Mn₂SeTe [P6̄m2], +1% (112̄0) biaxial strain, out-of-plane dimension fixed; DFT-LDA (remark: doubtful); DOS near E_F (about ±0.2 eV) 0.127 states/eV per atom
BaSc2ZrS4 [C2/m]; DFT (PBE); DOS near E_F (about ±0.2 eV) 0.403 states/eV per atom
MnPTe₃ [C2/m], -3% (001) biaxial strain; vdW-DF; DOS near E_F (about ±0.2 eV) 0.401 states/eV per atom; highest spin moment of any atom 2.673 Bohr magnetons
Sc₂TeSe [R3̄m], using the Bi₂TeSe cell parameters; DFT (PBEsol); DOS near E_F (about ±0.2 eV) 1.024 states/eV per atom
Cu₂Pb [I4/mmm]; DFT (PBEsol); DOS near E_F (about ±0.2 eV) 0.393 states/eV per atom; ⟨v_F⟩ 9.733 10⁵ m/s
B2 IrY [Pm3̄m]; DFT (PBEsol) (remark: doubtful: the k-mesh, or the interpolation on it, may be too coarse); DOS near E_F (about ±0.2 eV) 0.246 states/eV per atom; ⟨v_F⟩ 2.345 10⁵ m/s
rutile IrO₂; r2SCAN meta-GGA; DOS near E_F (about ±0.2 eV) 0.485 states/eV per atom; arithmetic mean of the Voigt and Reuss shear moduli 104.6 GPa; E_Hill 280.9 GPa; c11 333.3 GPa; c12 279.4 GPa; c13 214.1 GPa
IrCo [R-3m], +1.6% uniaxial strain along [11-20]; AM05 (remark: not the ground state); DOS near E_F (about ±0.2 eV) 1.386 states/eV per atom; ⟨v_F⟩ 3.966 10⁵ m/s; spin polarization P close to the Fermi level -7.21 %; highest spin moment of any atom 1.327 Bohr magnetons; strain energy 4.647 meV atom⁻¹; uniaxial tensile stress (negative in compression) 7.393 GPa